First-principles data

We ran HSE06 hybrid DFT on Eu6ReO12 [R-3] and found that its calculated least direct gap is 0.78 eV.

We ran HSE06 hybrid DFT on RbAlP2O7 [P-1] and found that its calculated least direct gap is 7.35 eV and its calculated band gap with spin-orbit coupling is 7.24 eV.

We ran HSE06 hybrid DFT on cesium tetrabromopalladate (Cs2PdBr4) [P4/mmm, No. 123] and found that its calculated least direct gap is 2.82 eV, its calculated band gap with spin-orbit coupling is 2.68 eV and its calculated least direct gap with spin-orbit coupling is 2.68 eV.

We ran HSE06 hybrid DFT on BiCoP2O8 [P-3m1, No. 164] and found that its calculated least direct gap is 2.33 eV and its calculated band gap with spin-orbit coupling is 2.21 eV.

We ran HSE06 hybrid DFT on silicon monoselenide (SiSe) [Imma, No. 74] and found that its calculated least direct gap is 0.72 eV, its calculated band gap with spin-orbit coupling is 0.72 eV and its calculated least direct gap with spin-orbit coupling is 0.72 eV.

When YAgKBr5 [C2/c, No. 15] is calculated with HSE06 hybrid DFT, the calculated least direct gap is 4.36 eV and the calculated band gap with spin-orbit coupling is 4.32 eV.

When Ca2Ra2P2O [I4/mmm, No. 139] is calculated with HSE06 hybrid DFT, the calculated least direct gap is 1.18 eV, the calculated band gap with spin-orbit coupling is 1.07 eV and the calculated least direct gap with spin-orbit coupling is 1.07 eV.

We ran HSE06 hybrid DFT on C11H15NO5 [P-1, No. 2] and found that its calculated least direct gap is 3.42 eV and its calculated band gap with spin-orbit coupling is 3.42 eV.

When dipotassium magnesium dicarbonate (K2Mg(CO3)2) [R-3m, No. 166] is calculated with HSE06 hybrid DFT, the calculated least direct gap is 6.18 eV and the calculated band gap with spin-orbit coupling is 6.18 eV.

When C9H10AgNO3 [P21] is calculated with HSE06 hybrid DFT, the calculated least direct gap is 4.60 eV and the calculated band gap with spin-orbit coupling is 4.38 eV.

When Fr2GeF6 [P-3m1, No. 164] is calculated with HSE06 hybrid DFT, the calculated least direct gap is 8.20 eV, the calculated band gap with spin-orbit coupling is 7.67 eV and the calculated least direct gap with spin-orbit coupling is 7.67 eV.

We ran r2SCAN+rVV10 on Rb2ScInBr6 [R-3] and found that its calculated least direct gap is 2.42 eV.

When 1:2 ordered perovskite barium calcium niobate is calculated with HSE06 hybrid DFT, the calculated least direct gap is 4.43 eV and the calculated band gap with spin-orbit coupling is 4.29 eV.

When PdRbH2F8 [P-1, No. 2] is calculated with HSE06 hybrid DFT, the calculated least direct gap is 1.74 eV.

When ordered ZnSe0.75S0.25 [P-43m, No. 215] is calculated with HSE06 hybrid DFT, the calculated least direct gap is 2.59 eV and the calculated band gap with spin-orbit coupling is 2.49 eV.

When Y3PO3 [C2/m, No. 12] is calculated with HSE06 hybrid DFT, the calculated least direct gap is 2.28 eV and the calculated band gap with spin-orbit coupling is 2.10 eV.

When IrRb2Br2F4 [I4/mmm, No. 139] is calculated with HSE06 hybrid DFT, the calculated least direct gap is 1.92 eV.

When baria (BaO) [P63/mmc, No. 194] is calculated with r2SCAN meta-GGA, the calculated least direct gap is 2.74 eV. Experimentally, BaO (NaCl type, Fm-3m) has a smallest direct gap of 3.98 eV (single crystal, 2 K, direct gap at X point).

When rubidium iron tetrafluoride (RbFeF4) [Pbcm, No. 57] is calculated with HSE06 hybrid DFT, the calculated least direct gap is 4.88 eV.

When Na3VO4·3H2O [R3] is calculated with GW (G0W0@r2SCAN), the calculated least direct gap is 7.14 eV, the quasiparticle weight at valence top is 0.76 and the quasiparticle weight at conduction bottom is 0.76.

We ran HSE06 hybrid DFT on YPSe [Pnma] and found that its calculated least direct gap is 0.56 eV, its calculated band gap with spin-orbit coupling is 0.33 eV and its calculated least direct gap with spin-orbit coupling is 0.55 eV.

We ran HSE06 hybrid DFT on K2NdPmTe4 [P2/m] (remark: 4f levels left out) and found that its calculated least direct gap is 1.86 eV, its calculated band gap with spin-orbit coupling is 1.57 eV and its calculated least direct gap with spin-orbit coupling is 1.57 eV.

When nickel orthogermanate (Ni2GeO4) [Fd-3m, No. 227] is calculated with HSE06 hybrid DFT, the calculated least direct gap is 3.91 eV.

We ran HSE06 hybrid DFT on Au2KAsS4 [I222, No. 23] and found that its calculated least direct gap is 1.68 eV, its calculated band gap with spin-orbit coupling is 1.65 eV and its calculated least direct gap with spin-orbit coupling is 1.65 eV.

When TiZnCsCl6 [C2, No. 5] is calculated with HSE06 hybrid DFT, the calculated least direct gap is 2.84 eV.

When ordered Rb0.5K0.5InTe2 [I422, No. 97] is calculated with r2SCAN+rVV10, the calculated least direct gap is 1.61 eV and the calculated band gap with spin-orbit coupling is 1.19 eV.

When BiSrBa2O6 [P21/c, No. 14] is calculated with HSE06 hybrid DFT, the calculated least direct gap is 0.26 eV.

When CoBa2TeO6 [Fm-3m, No. 225] is calculated with HSE06 hybrid DFT, the calculated least direct gap is 3.02 eV and the calculated band gap with spin-orbit coupling is 2.92 eV.

When C6H2CaO4S [Pbcm] is calculated with r2SCAN+rVV10, the calculated least direct gap is 3.01 eV.

We ran GW (G0W0@r2SCAN) on Al2TeSe2 [I41md, No. 109] and found that its calculated least direct gap is 4.16 eV, its quasiparticle weight at valence top is 0.78, its quasiparticle weight at conduction bottom is 0.80, its calculated band gap with spin-orbit coupling is 3.92 eV and its calculated least direct gap with spin-orbit coupling is 3.97 eV.

We ran r2SCAN+U on MgAl4VO8 [R3m] and found that its calculated least direct gap is 1.59 eV.

We ran HSE06 hybrid DFT on Ta3YSe6 [P6322, No. 182] and found that its calculated least direct gap is 1.25 eV, its calculated band gap with spin-orbit coupling is 0.64 eV and its calculated least direct gap with spin-orbit coupling is 0.95 eV.